- LiAgB2 in R3m: DFT-PBEsol logarithmic average phonon frequency ω<sub>log</sub> 43.2 meV, London penetration depth λ<sub>L</sub> in the clean limit 51 nm, coherence length ξ of the defect-free superconductor 38 nm, Fermi-surface variation of the superconducting energy gap Δ 167 %, product λ⟨ω²⟩ of EPC constant and mean square phonon frequency 2631 meV²
- trigonal HgNSr<sub>2</sub> in P-3m1: r2SCAN+rVV10 α<sub>sol</sub> (flat surface) 56 %, plasmonic quality factor −ε<sub>1</sub>/ε<sub>2</sub> at 1550 nm 1.15, optical reflectivity at a wavelength of 1550 nm 55 %, luminous transmittance in daylight (10 nm film) 43 %, variation of reflectance R with polarisation at 1550 nm 70 points, ratio of the second-largest to the largest principal plasma energy 1